CH₃CH₂CH₃(a) → CH₃CHCH₃(a) + H(a) on the Al-terminated (101̄1) face of Ni₂Al₃ by r2SCAN+rVV10//rev-vdW-DF2 (remark: the same calculation in rev-vdW-DF2 missed its lab check) → forward barrier Ea,fwd, referenced to the adsorbed reactant 1.08 eV, transition-state energy referenced to the vapour-phase reactant 0.78 eV
the reaction CH3OH* → CH2OH* + H* on Ru(0001) precovered with 1.3 dmbd per nm², 1.59 nm² cell, dmbd: 2,3-dimethylbutadiene by optB88-vdW//rev-vdW-DF2 (remark: the same calculation in rev-vdW-DF2 missed its lab check on clean surfaces' barriers) → forward barrier Ea,fwd, referenced to the adsorbed reactant 0.79 eV, reverse activation energy relative to the separately adsorbed products 0.85 eV
bond cleavage in HCOOH* to yield COOH* and H* on Rh(111) with an acetylacetonate adlayer of 1.9 ligands nm⁻², 1.57 nm² cell, acac: acetylacetonate by optB88-vdW//rev-vdW-DF2 (remark: the same calculation in rev-vdW-DF2 missed its lab check on clean surfaces' barriers) → forward barrier Ea,fwd, referenced to the adsorbed reactant 0.49 eV, reverse activation energy relative to the separately adsorbed products 1.18 eV
the reaction CH3CH2I* → CH3CHI* + H* on Ir(111) precovered with 1.9 hfac per nm², 1.61 nm² cell, hfac: hexafluoroacetylacetonate by optB88-vdW//rev-vdW-DF2 (remark: the same calculation in rev-vdW-DF2 missed its lab check on clean surfaces' barriers) → forward barrier Ea,fwd, referenced to the adsorbed reactant 0.87 eV, reverse activation energy relative to the separately adsorbed products 0.61 eV
reaction Al(CH3)(Cp)* → Al(Cp)* + CH3* on Al-terminated NiAl(100) by rev-vdW-DF2 (remark: this method missed its lab check; an adsorbate's ring lies on the surface, and has nearly left its metal; the saddle is mainly another motion than the bond's breaking) → forward barrier Ea,fwd, referenced to the adsorbed reactant 0.57 eV
the reaction SiClI2* → SiI2* + Cl* on Mo/Si-terminated tetragonal MoSi2(110) by RPBE//rev-vdW-DF2 → forward barrier Ea,fwd, referenced to the adsorbed reactant 0.49 eV
HF(a) → F(a) + H(a) dissociation step on the Co/Si-terminated CoSi₂(110) facet by r2SCAN+rVV10//rev-vdW-DF2 (remark: the same calculation in rev-vdW-DF2 missed its lab check) → forward barrier Ea,fwd, referenced to the adsorbed reactant 0.38 eV, transition-state energy referenced to the vapour-phase reactant 0.10 eV
reaction Al(N(CH3)2)Cl2* → AlCl2* + N(CH3)2* on Al/Cu-terminated η2-CuAl(001) (axes b < c < a) by rev-vdW-DF2 (remark: this method missed its lab check) → forward barrier Ea,fwd, referenced to the adsorbed reactant 1.22 eV, transition-state energy referenced to the vapour-phase reactant -1.43 eV
Cu(acac)2* -> Cu(acac)* + acac* on θ-CuAl₂(001) (Al-terminated), CH₃ precoverage 3.8 per nm², 1.83 nm² cell, acac: acetylacetonate by rev-vdW-DF2 (remark: this method missed its lab check on clean surfaces' barriers; the surface itself rearranges; an adsorbed state may be short-lived; it may split as it lands; the search may have missed a lower arrangement of the layer) → forward barrier Ea,fwd, referenced to the adsorbed reactant 0.37 eV
the reaction Zr(CH3O)(CH3)* → Zr(CH3)* + CH3O* on Al-terminated D023-ZrAl3(110) by r2SCAN+rVV10//rev-vdW-DF2 (remark: the same calculation in rev-vdW-DF2 missed its lab check) → forward barrier Ea,fwd, referenced to the adsorbed reactant 1.24 eV
reaction MoH2(EtCp)2* → MoH2(EtCp)* + (EtCp)* on Mo(110) precovered with 1.7 (EtCp) per nm², in-plane cell area 1.75 nm² by r2SCAN+rVV10//rev-vdW-DF2 (remark: the same calculation in rev-vdW-DF2 missed its lab check on clean surfaces' barriers; an adsorbate's ring lies on the surface, and has nearly left its metal; only an estimate, as no saddle converged) → forward barrier Ea,fwd, referenced to the adsorbed reactant 0.73 eV
reaction cyclo[C(CH3)N(CH3)SiHN(CH3)]* → SiHN(C(CH3)(NCH3))(CH3)* on Ni/Si-terminated NiSi(010) (axes b < a < c) by r2SCAN+rVV10//rev-vdW-DF2 (remark: the same calculation in rev-vdW-DF2 missed its lab check) → forward barrier Ea,fwd, referenced to the adsorbed reactant 0.08 eV